{"compound": "Mo(110) (clean surface)", "system": "reaction MoO2Cl2 → MoO2Cl* + Cl* at a full inhibitor layer of aniline (bound by aniline → C6H6N* + ½ H2; 2.6 per nm²), less one molecule per cell,, simulation cell cross-section 1.54 nm²", "method": "r2SCAN+rVV10", "shorter reacting Mo-Cl distance at the transition state [Å]": 2.71, "TS Mo···Cl distance, longer reacting contact [Å]": 3.00, "transition-state Mo–Mo distance between the reacting atoms [Å]": 2.56}
{"compound": "bare TiN(100)", "system": "reaction MoO2Cl2 → MoO2Cl* + Cl* at a full inhibitor layer of aniline (bound by aniline → C6H6N* + ½ H2; 4.5 per nm²), less one molecule per cell,, 1.78 nm² cell", "method": "r2SCAN+rVV10", "interatomic distance between the reacting molybdenum and chlorine atoms at the transition state [Å]": 4.00, "interatomic distance between the reacting chlorine and titanium atoms at the transition state [Å]": 3.04}